Calculated properties

WC gives the (11-20) surface of ScH2Cl (space group P6/mmm) (7.1 Å film) (remark: doubtful: it includes the strain energy of another functional's geometry) a surface energy of 0.5 J/m2.